r2SCAN+rVV10 gives Rb3Ce2AcSe6 [C2/m] an Ac-site V_zz of 13.2 ×10²¹ V/m² and a η_Q(Ac) of 0.00.
r²SCAN gives VMnFe14 [Cmmm, orthorhombic] a V-site V_zz of 0.44 ×10²¹ V/m², a η_Q(V) of 0.91, an absolute value of the nuclear quadrupole coupling constant of vanadium of 0.557 MHz, a highest ν_NQR(V) of 0.109 MHz, a Mn-site V_zz of 2.02 ×10²¹ V/m² and a η_Q(Mn) of 0.87.
r2SCAN+U+rVV10 predicts that K2LiMnCl6 [P-3m1, trigonal] has a K-site V_zz of 0.68 ×10²¹ V/m², a η_Q(K) of 0.00, an absolute value of the nuclear quadrupole coupling constant of potassium of 0.990 MHz, a highest ν_NQR(K) of 0.495 MHz, a Li-site V_zz of 0.05 ×10²¹ V/m² and a η_Q(Li) of 0.00.
r²SCAN gives Y2RhIr3Si4 [P-4m2, tetragonal] an Y-site V_zz of -3.72 ×10²¹ V/m², a η_Q(Y) of 0.14, a Rh-site V_zz of -2.15 ×10²¹ V/m² and a η_Q(Rh) of 0.00.
r²SCAN gives InSn4S5 [I4/m, tetragonal] an In-site V_zz of 1.96 ×10²¹ V/m², a η_Q(In) of 0.00, an absolute value of the nuclear quadrupole coupling constant of indium of 36.7 MHz, a highest ν_NQR(In) of 6.11 MHz, a Sn-site V_zz of -2.15 ×10²¹ V/m² and a η_Q(Sn) of 0.85.
r²SCAN predicts that MnPd6Zn3 [P21/m] has a Mn-site V_zz of -0.47 ×10²¹ V/m², a η_Q(Mn) of 0.41, an absolute value of the nuclear quadrupole coupling constant of manganese of 3.78 MHz and a highest ν_NQR(Mn) of 1.10 MHz.
r2SCAN+rVV10 gives ZrOSCl6 [P2_1/c, monoclinic] a Zr-site V_zz of 2.76 ×10²¹ V/m², a η_Q(Zr) of 0.21, an absolute value of the nuclear quadrupole coupling constant of zirconium of 11.7 MHz, a highest ν_NQR(Zr) of 3.49 MHz, an O-site V_zz of 12.6 ×10²¹ V/m² and a η_Q(O) of 0.16.
r²SCAN gives DyMnSi [Pnma, orthorhombic] a Mn-site V_zz of 1.76 ×10²¹ V/m², a η_Q(Mn) of 0.94, an absolute value of the nuclear quadrupole coupling constant of manganese of 14.1 MHz, a highest ν_NQR(Mn) of 3.76 MHz, a Si-site V_zz of 1.88 ×10²¹ V/m² and a η_Q(Si) of 0.31.
r²SCAN gives Y2PdGe3 [Fmmm, orthorhombic] a Pd-site V_zz of 3.77 ×10²¹ V/m², a η_Q(Pd) of 0.13, an absolute value of the nuclear quadrupole coupling constant of palladium of 60.1 MHz and a highest ν_NQR(Pd) of 18.0 MHz.
r²SCAN predicts that RaCuSF [P4/nmm, tetragonal] has a Ra-site V_zz of -11.7 ×10²¹ V/m², a η_Q(Ra) of 0.00, a Cu-site V_zz of 2.20 ×10²¹ V/m², a η_Q(Cu) of 0.00, an absolute value of the nuclear quadrupole coupling constant of copper of 11.7 MHz and a highest ν_NQR(Cu) of 5.84 MHz.
r2SCAN+rVV10 predicts that Ba8PtN2 [C2/c] has a N-site V_zz of 0.99 ×10²¹ V/m², a η_Q(N) of 0.70, an absolute value of the nuclear quadrupole coupling constant of nitrogen of 0.488 MHz and a highest ν_NQR(N) of 0.452 MHz.
r2SCAN+U predicts that Sr2MnAsO6 [I4/m, tetragonal] has a Sr-site V_zz of -1.52 ×10²¹ V/m², a η_Q(Sr) of 0.00, an absolute value of the nuclear quadrupole coupling constant of strontium of 11.2 MHz, a highest ν_NQR(Sr) of 1.87 MHz, a Mn-site V_zz of -1.97 ×10²¹ V/m² and a η_Q(Mn) of 0.00.